First-principles data

anti-K2NiF4-type K4OBr2, +3% axial strain along [110] at fixed cross-section
functional: DFT (PBEsol)
m_e*: 0.39 m_e

Pd7CoSi2 (I4/mmm, no. 139)
functional: DFT (PBEsol)
magnetic moment: 0.25 μB per atom

Mg2Au2Ca3Sb4 (P-3m1, no. 164)
functional: DFT (r2SCAN)
volume per atom: 27.0 Å³ per atom

NbAs (Cmcm, no. 63)
functional: DFT (PBEsol)
DOS within ~0.4 eV of E_F: 0.488 states/eV per atom
G_H: 100.3 GPa
Hill Young's modulus E_H: 252.5 GPa
ν_H: 0.259
longitudinal sound velocity v_l (polycrystalline): 6.090 km s⁻¹
polycrystalline shear wave velocity: 3.474 km s⁻¹

SnSi5C6 (R3, no. 146), -3% axial strain along [0001] at fixed cross-section
functional: DFT (LDA)
direction-averaged hole mass m_h (harmonic mean): 0.699 m_e

BiOF (R-3m, no. 166)
functional: PBEsol+D3
calculated E_g: 2.74 eV
lab value: BiOF (P4/nmm): band gap 3.64 eV

PtCo2Mo (I4/mmm, no. 139), at 5 GPa
functional: EAM (force field)
remark: doubtful
volume per atom: 12.8 Å³ per atom

Zn3HgBe3Se7 (R3m, no. 160)
functional: DFT (r2SCAN)
m_e*: 0.18 m_e

Al5Ni2PtCo2 (P4mm, no. 99)
functional: SevenNet-l3i5 (machine-learned potential)
remark: without LO-TO splitting
highest optical phonon frequency at Γ: 373 cm^-1

Bi2AgPd9 (P4/mmm, no. 123), at 4 GPa
functional: DFT (r2SCAN)
calculated E_g: 0.00 eV

RhSrBaH5 (Imm2, no. 44)
functional: DD-PBE0
calculated E_g: 0.94 eV

NiAg2Sn4 (C2/m)
functional: PET-OMat-S (machine-learned potential)
remark: without LO-TO splitting
highest optical phonon frequency at Γ: 206 cm^-1

NiAs-type MgTe (P63/mmc, no. 194)
functional: TPSS
m_e*: 0.29 m_e

Ni3CoCa2 (C2/m, no. 12), +3.6% strain applied along the [010] axis
functional: DFT (PBEsol)
lattice parameter along the a axis: 8.470 Å
cell length b: 5.216 Å
unit-cell edge length c: 4.910 Å
crystal density: 5.848 g/cm3
mean NN distance: 2.599 Å
minimum first-shell distance around Co: 2.455 Å

Al2TeO6 (P-31m), +3% biaxial strain in the (11-20) plane
functional: DFT (r2SCAN)
E(ε) − E(0): 24.29 meV per atom
average in-plane stress (tensile positive): 13.69 GPa

Nb4VC3 (P63/mmc), on the lattice of Nb4AlC3
functional: DFT (PBEsol)
magnetic moment: 0.29 μB per atom